With r2SCAN+rVV10, we obtain for Ir_3/β-Si3N4(10-10) with surface NH2 and NH densities of 4.5 and 4.5 nm⁻², respectively (lowest flat-lying form) (remark: may include a change of the surface itself) a d_min(Ir-Ir) in the cluster of 2.32 Å, a shortest interatomic distance to N in the surface of 2.10 Å, a sum of the Bader charges of the cluster atoms of -0.44 e, a μ_spin(cluster), Hirshfeld of 3.0 μB and a binding energy of the cluster to the surface, relative to the free cluster in the same frozen geometry (positive if bound) of 4.64 eV. Calculations on a 3-atom Ir cluster on monolayer h-BN (lowest heaped or upright form) with r2SCAN+rVV10 yield a d_min(Ir-Ir) in the cluster of 2.34 Å, a shortest interatomic distance to N in the surface of 2.16 Å, a sum of the Bader charges of the cluster atoms of 0.02 e, a μ_spin(cluster), Hirshfeld of 2.9 μB and a binding energy of the cluster to the surface, relative to the free cluster in the same frozen geometry (positive if bound) of 2.13 eV. With PBEsol, we obtain for Ir_4 on clean Ti-terminated TiN(111) (lowest heaped or upright form) (remark: includes a change of the slab's own moment; the slab's magnetism may be an artefact) a d_min(Ir-Ir) in the cluster of 2.39 Å, a shortest interatomic distance to Ti in the surface of 2.37 Å, a sum of the Bader charges of the cluster atoms of -3.47 e, a μ_spin(cluster), Hirshfeld of 0.0 μB and a binding energy of the cluster to the surface, relative to the free cluster in the same frozen geometry (positive if bound) of 18.78 eV. With r2SCAN+rVV10, we obtain for Ir_2 on Ge(100)-(2×1) fully terminated by H at one H per dimer atom (lowest form found, including any reaction with the surface) (remark: may include a change of the surface itself; it reacts with the surface, and a lower structure may well be missing) a d_min(Ir-Ir) in the cluster of 2.59 Å, a shortest interatomic distance to H in the surface of 1.79 Å, a sum of the Bader charges of the cluster atoms of -0.89 e, a μ_spin(cluster), Hirshfeld of 0.0 μB and a binding energy of the cluster to the surface, relative to the free cluster in the same frozen geometry (positive if bound) of 8.94 eV. With r2SCAN+rVV10, we obtain for Ir_3 cluster adsorbed on Cu(100) (lowest flat-lying form) a d_min(Ir-Ir) in the cluster of 2.41 Å, a shortest interatomic distance to Cu in the surface of 2.45 Å, a sum of the Bader charges of the cluster atoms of -1.06 e, a μ_spin(cluster), Hirshfeld of 2.1 μB and a binding energy of the cluster to the surface, relative to the free cluster in the same frozen geometry (positive if bound) of 10.70 eV. With r2SCAN+rVV10, we obtain for the Ir_4 cluster on α-cristobalite SiO2(101) (2.4 OSiMe3/nm², 2.4 OH/nm²) (lowest flat-lying form) (remark: may include a change of the surface itself; an atom lies within the surface; the flat form isn't level) a d_min(Ir-Ir) in the cluster of 2.38 Å, a shortest interatomic distance to H in the surface of 1.98 Å, a sum of the Bader charges of the cluster atoms of -0.10 e, a μ_spin(cluster), Hirshfeld of 1.8 μB and a binding energy of the cluster to the surface, relative to the free cluster in the same frozen geometry (positive if bound) of 3.34 eV. With r2SCAN+rVV10, we obtain for a 3-atom Ir cluster on bare AlN(10-10) (lowest flat-lying form) a d_min(Ir-Ir) in the cluster of 2.40 Å, a shortest interatomic distance to N in the surface of 2.03 Å, a sum of the Bader charges of the cluster atoms of -1.06 e, a μ_spin(cluster), Hirshfeld of 2.6 μB and a binding energy of the cluster to the surface, relative to the free cluster in the same frozen geometry (positive if bound) of 8.71 eV. Calculations on Ir_4 cluster on the clean GaN(10-10) surface (lowest flat-lying form) with r2SCAN+rVV10 (remark: the flat form isn't level) yield a d_min(Ir-Ir) in the cluster of 2.37 Å, a shortest interatomic distance to N in the surface of 1.98 Å, a sum of the Bader charges of the cluster atoms of -0.12 e, a μ_spin(cluster), Hirshfeld of 3.8 μB and a binding energy of the cluster to the surface, relative to the free cluster in the same frozen geometry (positive if bound) of 9.52 eV. Calculations on Ir_5 cluster on the clean TaC(100) surface (lowest flat-lying form) with r2SCAN+rVV10 yield a d_min(Ir-Ir) in the cluster of 2.69 Å, a shortest interatomic distance to C in the surface of 1.88 Å, a sum of the Bader charges of the cluster atoms of -2.47 e, a μ_spin(cluster), Hirshfeld of 0.0 μB and a binding energy of the cluster to the surface, relative to the free cluster in the same frozen geometry (positive if bound) of 22.29 eV. With r2SCAN+rVV10, we obtain for Ir_3 on Si(100)-(2×1) fully terminated by F at one F per dimer atom (lowest form found, including any reaction with the surface) (remark: may include a change of the surface itself; an atom lies within the surface; it reacts with the surface, and a lower structure may well be missing) a d_min(Ir-Ir) in the cluster of 2.90 Å, a shortest interatomic distance to Si in the surface of 2.25 Å, a sum of the Bader charges of the cluster atoms of -5.11 e, a μ_spin(cluster), Hirshfeld of 0.0 μB and a binding energy of the cluster to the surface, relative to the free cluster in the same frozen geometry (positive if bound) of 17.35 eV.